Calculated properties

Within DFT (PBEsol), Li₂InAlSe₂S₂ (C2, No. 5) is found to have a static dielectric constant ε0 of 8.0.

Within HSE12, TaCu₃ (Pm3̄m, No. 221) (keeping the TaCo₃ lattice) is found to have a DOS within ~0.2 eV of EF of 0.628 states/eV per atom and a Fermi-surface average of vF of 3.461 10⁵ m/s.

AcCuOTe (P4/nmm, No. 129) was studied in HISS, where its lowest optical-branch frequency at the BZ center (negative for an imaginary mode) equals 39.62 1/cm.

Within r2SCAN+SOC, Na₂TiCl₆ (P3̄m1, No. 164) is found to have a formation energy of -1.88 eV/atom.

Within DFT (r2SCAN), Zr₂ScFe₃Pt₆ (C2/m, No. 12) is found to have a mean bond length at the Sc site for 12-fold coordination of 2.798 Å and a mean bond length at the Zr site for 12-fold coordination of 2.803 Å.

Within PET-OMat-S (machine-learned potential), PtAu₂Zn (P4mm, No. 99) is found to have a bulk modulus B of 145 GPa.

VPtNi (P6̄m2, No. 187) was studied in RPA@r2SCAN, where its formation energy equals -0.36 eV/atom.

Within AM05, AlAsO₄ (P2/c, No. 13) is found to have a theoretical minimum vertical band gap of 2.809 eV.

K2TlAsCl6 (R3) (+0.8% biaxial strain in the (11-20) plane) was studied in MACE-MPA-0 (machine-learned potential), where its lowest optical-branch frequency at the BZ center (negative for an imaginary mode) equals 31.12 1/cm.

Within EV93, RbLaAu₂Br₆ (R3, No. 146) (remark: doubtful) is found to have a harmonic average of the effective mass of holes over crystal directions of 0.929 m0.

Within MGGAC, ordered Sc₀.₅In₀.₅N (I4₁/amd, No. 141) ((001) plane strained biaxially by -0.75%) is found to have a theoretical energy band gap of 2.20 eV.

Within DFT (r2SCAN), ordered ZnSe₀.₆Te₀.₄ (Imm2, No. 44) is found to have a harmonic average of the effective mass of holes over crystal directions of 0.266 m0.

ordered PbSi₀.₂₅Ge₀.₇₅ (P3m1, No. 156) ((101̄0) plane strained biaxially by -0.75%) was studied in hybrid DFT (HSE06), where its DOS within ~0.2 eV of EF equals 0.055 states/eV per atom, its energy difference ΔE with respect to the unstrained lattice equals 1.029 meV per atom and its avg. in-plane stress (+ = tension) equals -0.728 GPa.

Ag₂CuAl₃ (Cmmm, No. 65) (keeping the Ru₂CuAl₃ lattice) was studied in HSE12s, where its DOS within ~0.2 eV of EF equals 0.233 states/eV per atom.

Within BLYP, Rb₃AuBr₂ (Immm, No. 71) is found to have a theoretical minimum vertical band gap of 3.545 eV.

Rb2As2Cl3F5 (P1) was studied in DFT (r2SCAN), where its mean electronic dielectric constant ε∞ equals 2.342 and its n_avg (long-wavelength limit, mean over directions) equals 1.530.